{"formula": "O-precovered Ru(0001) (0.25 ML, hcp sites, 2×2)", "case": "surface Ru atom (bonded to O and 9 Ru, and to I of the adsorbate; 1.1 Å below the adsorbate-free surface's top heavy atom; one of 3 alike) beside intact adsorbed HfI4, areal coverage of 0.99 per square nanometer", "xc": "RPBE ΔSCF on r2SCAN+rVV10 geometries", "remark": "its lab check passed, but had no case like this; partly dissociated, with a bond stretched by over 18%; a bond of the surface opens", "Ru 3d5/2 XPS peak position on a Fermi-referenced binding-energy scale calibrated with one measured line [eV]": 280.09, "ΔBE(Ru 3d5/2) vs. the substrate peak [eV]": 0.10}